DFT results

With rev-vdW-DF2, we obtain for B at a subsurface interstitial site of the Si-terminated C49-TiSi<sub>2</sub>(021) surface (axes a < c < b, 1.2 B atoms/nm², most stable site 2.37 to 4.73 Å deep) (remark: this method missed its lab check on pure metals; the real surface would probably be partly covered by its own adatoms; a host atom moved far off its site) a B absorption energy E<sub>abs</sub> referenced to gas-phase BH<sub>3</sub> − 3/2 H<sub>2</sub> (negative values are exothermic) of 0.25 eV and a relative energy vs. surface B of 1.03 eV.
Calculations on subsurface interstitial B under the Ir(100) surface (1.7 B atoms/nm², most stable site up to 2.15 Å deep) with RPBE on rescaled rev-vdW-DF2 geometries (remark: the same calculation in rev-vdW-DF2 missed its lab check on pure metals; the real surface reconstructs, unlike this one; a host atom moved far off its site) yield a B absorption energy E<sub>abs</sub> referenced to gas-phase BH<sub>3</sub> − 3/2 H<sub>2</sub> (negative values are exothermic) of -0.36 eV and a relative energy vs. surface B of 1.86 eV.
Calculations on an interstitial B atom just below the stepped (211) surface of rhodium (1.4 boron atoms per nm², in the most stable of the sites lying 2.15 to 4.3 Å under the surface) with BEEF-vdW on rescaled rev-vdW-DF2 geometries (remark: the same calculation in rev-vdW-DF2 missed its lab check on pure metals) yield a B absorption energy E<sub>abs</sub> referenced to gas-phase BH<sub>3</sub> − 3/2 H<sub>2</sub> (negative values are exothermic) of -1.13 eV and a relative energy vs. surface B of 0.72 eV.
Calculations on ferromagnetic Co(0001) with subsurface interstitial F (2.1 fluorine atoms per nm², in the most stable of the sites lying 2.15 to 4.3 Å under the surface) with BEEF-vdW on rescaled rev-vdW-DF2 geometries (remark: the same calculation in rev-vdW-DF2 missed its lab check on pure metals) yield a formation energy of absorbed fluorine from HF(g) with ½ H<sub>2</sub>(g) as byproduct (negative means exothermic) of 3.96 eV and a relative energy vs. surface F of 4.54 eV.
Calculations on interstitial N in the subsurface of Co/Si-terminated CoSi(100) (most stable subsurface site within 2.15 Å of the surface, 1.3 N per nm²) with r²SCAN+rVV10 on rescaled rev-vdW-DF2 geometries (remark: the same calculation in rev-vdW-DF2 missed its lab check on pure metals; the slab may have a lower magnetic state; the clean slab may be magnetic) yield a N absorption energy E<sub>abs</sub> referenced to gas-phase NH<sub>3</sub> − 3/2 H<sub>2</sub> (negative values are exothermic) of 2.59 eV.